alpha-Al2O3 [R-3c], interstitial O next to interstitial O, charge +2, spin 1, about C1 symmetry, nucleus: Al with 6 O at 1.83 to 2.00 Å, 1.86 Å from the atom with the most spin; HSE06 (remark: the isotropic part lacks core polarization); isotropic ²⁷Al HFCC -9.74 MHz; axial part b of the aluminum-27 hyperfine interaction (A∥ = A<sub>iso</sub> + 2b) 0.66 MHz
wurtzite AlN [P63mc], vacancy of N, charge +2, spin 1/2, about C3v symmetry, nucleus: Al with 4 N at 1.87 to 1.92 Å, 2.97 Å from the atom with the most spin, mean of 6 alike; DD-PBE0 on HSE06 geometries (remark: rough, as it's sensitive to the k-mesh; the isotropic part lacks core polarization); isotropic ²⁷Al HFCC 7.33 MHz; axial part b of the aluminum-27 hyperfine interaction (A∥ = A<sub>iso</sub> + 2b) 0.51 MHz